DFT results

| crystal | space group | system | method | remark | Al-As bond length (most elongated or least shortened bond) under a compressive strain of 20% [angstrom] | Al-As bond length (most elongated or least shortened bond) under a compressive strain of 22% [angstrom] | Al-As bond length (most elongated or least shortened bond) under a compressive strain of 23.1% [angstrom] | Al-As bond length (most elongated or least shortened bond) under a compressive strain of 24% [angstrom] | Al-As bond length (most elongated or least shortened bond) under a compressive strain of 25% [angstrom] | Al-As bond length (most elongated or least shortened bond) under a compressive strain of 26% [angstrom] |
|---|---|---|---|---|---|---|---|---|---|---|
| AlAs | F-43m | in compression along [111], other stresses relaxed | DFT (r2SCAN) | past the first instability in r2SCAN | 2.456 | 2.462 | 2.468 | 2.473 | 2.480 | 2.488 |